DFT results

formula, space group, case, functional, result
trigonal tantalum titanium carbide (TaTi2C3), No. 164, -, r2SCAN, "bulk resistivity × MFP, c direction 11.33 10⁻¹⁶ Ω m²"
AlB2-type titanium diboride, -, -3% (0001) biaxial strain, r2SCAN, "bulk resistivity × MFP, c direction 23.13 10⁻¹⁶ Ω m²; elastic strain energy 35.57 meV per atom; mean in-plane normal stress in the tension-positive convention -23.54 GPa"
hcp Zn, P63/mmc, +1.2% biaxial strain in the (0001) plane, PBEsol+D3(BJ), "bulk resistivity × MFP, c direction 6.218 10⁻¹⁶ Ω m²; elastic strain energy 1.684 meV per atom; mean in-plane normal stress in the tension-positive convention 2.002 GPa"
rhombohedral intermetallic Ta2W3, No. 166, -, r2SCAN, "bulk resistivity × MFP, c direction 12.89 10⁻¹⁶ Ω m²"
trigonal intermetallic Cu2Al3, No. 164, +1% (0001) biaxial strain, PBEsol, "bulk resistivity × MFP, c direction 14.00 10⁻¹⁶ Ω m²; elastic strain energy 2.423 meV per atom; mean in-plane normal stress in the tension-positive convention 2.525 GPa"
IrO2, P42/mnm, -, r2SCAN, "bulk resistivity × MFP, c direction 16.08 10⁻¹⁶ Ω m²"
3R-calcium disilicide, -, -, PBEsol, "bulk resistivity × MFP, c direction 35.51 10⁻¹⁶ Ω m²"
tetragonal intermetallic W2Ag, No. 139, -, PBEsol, "bulk resistivity × MFP, c direction 12.35 10⁻¹⁶ Ω m²"
niccolite (nickel monoarsenide), -, -, r2SCAN, "bulk resistivity × MFP, c direction 7.916 10⁻¹⁶ Ω m²"
hexagonal tungsten monocarbide, No. 187, at 7.5 GPa, LDA, "bulk resistivity × MFP, c direction 26.27 10⁻¹⁶ Ω m²"
tetragonal calcium nickel phosphide (CaNi2P2), No. 139, -, r2SCAN, "bulk resistivity × MFP, c direction 10.12 10⁻¹⁶ Ω m²"
rhombohedral intermetallic Au5Pd, No. 155, -, PBEsol, "bulk resistivity × MFP, c direction 10.35 10⁻¹⁶ Ω m²"
trigonal titanium niobium boride (TiNbB), No. 156, keeping the TiNbC lattice, r2SCAN, "bulk resistivity × MFP, c direction 32.27 10⁻¹⁶ Ω m²"
B2 CoAl, Pm-3m, +1% uniaxial strain along [001], PBEsol, "bulk resistivity × MFP, c direction 15.10 10⁻¹⁶ Ω m²; elastic strain energy 0.876 meV per atom; applied uniaxial stress (σ > 0 for tension) 2.246 GPa"
LaSi2Ge2, P-3m1, on the lattice of LaAl2Ge2, PBEsol, "bulk resistivity × MFP, c direction 12.59 10⁻¹⁶ Ω m²"
tetragonal rhodium(IV) oxide, No. 136, at 1.5 GPa, PBEsol, "bulk resistivity × MFP, c direction 11.95 10⁻¹⁶ Ω m²"
rock salt titanium(IV) carbide, -, -0.5% [111] uniaxial strain, r2SCAN, "bulk resistivity × MFP, c direction 22.54 10⁻¹⁶ Ω m²; elastic strain energy 0.345 meV per atom; applied uniaxial stress (σ > 0 for tension) -2.217 GPa"
bct indium metal, -, -, RPBE, "bulk resistivity × MFP, c direction 7.867 10⁻¹⁶ Ω m²"
beta-SrSi2, I41/amd, -, r2SCAN, "bulk resistivity × MFP, c direction 38.24 10⁻¹⁶ Ω m²"
tetragonal lanthanum rhodium silicide (LaRh2Si2), No. 139, -, PBEsol, "bulk resistivity × MFP, c direction 10.88 10⁻¹⁶ Ω m²"
trigonal hafnium zirconium carbide (HfZr2C3), No. 164, -, PBEsol, "bulk resistivity × MFP, c direction 29.62 10⁻¹⁶ Ω m²"
anti-CdI2-type ditantalum carbide, -, at 9 GPa, r2SCAN, "bulk resistivity × MFP, c direction 19.21 10⁻¹⁶ Ω m²"
hexagonal tantalum monophosphide, No. 187, keeping the MoP lattice, r2SCAN, "bulk resistivity × MFP, c direction 31.84 10⁻¹⁶ Ω m²"
tetragonal ruthenia, No. 136, -, r2SCAN, "bulk resistivity × MFP, c direction 14.74 10⁻¹⁶ Ω m²"